DFT results

formula	symmetry	system	functional	remark	result
ordered GeI0.5Br1.5	P-3m1	-	rVV10	-	volume per atom 31.7 Å³/atom
BeLiVO4	I-4	+2.25% biaxial strain in the (100) plane, other dimensions held	GGA-PBEsol	without LO-TO splitting	highest Γ-point phonon frequency 869 cm^-1
KLiPdCl6	P312	-	r2SCAN+D3(BJ)	-	harmonic mean of the directional hole effective masses 3.999 m0
SrLaO4	Cm	(100) in-plane biaxial strain of +0.75%	PET-OMat-S (machine-learned potential)	-	wavenumber of the lowest-lying optical phonon at the Brillouin zone centre (negative if imaginary) 96.87 cm^-1
Ca2MgO3	P-3m1	-	SG4	-	elastic stiffness c13 66.28 GPa; elastic stiffness c33 249.6 GPa; elastic stiffness c44 84.95 GPa; Poisson's ratio (Voigt–Reuss–Hill average) 0.235; polycrystalline longitudinal sound velocity 8.151 km s⁻¹; polycrystalline shear wave velocity 4.797 km s⁻¹
pyrite-type zinc peroxide	-	-	DSH	-	theoretical Eg^dir 6.027 eV
ferroelectric lithium tantalate	R3c	+3% [0001] uniaxial strain, lateral dimensions fixed	GGA-PBEsol	-	strain-induced change in total energy 7.746 meV/atom; σ (uniaxial, tension positive) 7.739 GPa
Heusler Fe2GaV	-	-	MACE-MPA-0 (machine-learned potential)	-	max. Γ phonon freq. (computed cell) 288.7 cm^-1
Mn2Fe2HfZrSi4	C222	+1.8% shear, axes [010] and [001]	GGA-PBEsol	-	wavenumber of the lowest-lying optical phonon at the Brillouin zone centre (negative if imaginary) 99.86 cm^-1
InAl2BSb4	P3m1	-	MS2	-	density of states within about 0.2 eV of the Fermi energy 0.069 states/eV per atom
InGa3AsSb3	Cm	at 6 GPa	r²SCAN	-	density of states within about 0.2 eV of the Fermi energy 0.332 states/eV per atom
SrAg2GeS4	I222	-	HISS+SOC	-	theoretical Eg^dir 2.364 eV; harmonic mean of the directional hole effective masses 0.446 m0
TiAu4	I4/m	+1.5% strain applied along the [100] axis	GGA-PBEsol	without LO-TO splitting	highest Γ-point phonon frequency 209 cm^-1
KRhS2	R-3m	in the AgRhS2 lattice	GGA-PBEsol	-	density of states within about 0.2 eV of the Fermi energy 0.140 states/eV per atom
Al2SbAs	P4/mmm	+2.4% uniaxial strain along [110]	PET-OMat-S (machine-learned potential)	-	strain-induced change in total energy 4.088 meV/atom; σ (uniaxial, tension positive) 2.408 GPa
NbMnFeSn	F-43m	-	PET-OMat-S (machine-learned potential)	-	formation energy per atom -0.06 eV/atom
Sn2PtS3Te3	P3m1	-	r2SCAN+rVV10	without LO-TO splitting	highest Γ-point phonon frequency 311 cm^-1
ScLaPt2Al2	P-3m1	pressurized to 8 GPa	GGA-PBEsol	-	volume per atom 18.3 Å³/atom
CrTiCN	R3m	pressurized to 7.5 GPa	DFT-LDA	doubtful	volume per atom 8.4 Å³/atom
NaIBr6	R-3	-	GGA-PBEsol	-	volume per atom 32.0 Å³/atom
HfNb5	C2/m	in the TiNb5 lattice	GGA-PBEsol	-	theoretical electronic band gap 0.00 eV
Sn2GeSi5	P-42m	-	r²SCAN	without LO-TO splitting	highest Γ-point phonon frequency 439 cm^-1
Re2FeAl	Pmmm	-	GGA-PBEsol	doubtful	total magnetic moment per atom 0.22 μB per atom
RbHgInF6	P312	-	HISS+SOC	-	electron effective mass m* 0.70 m0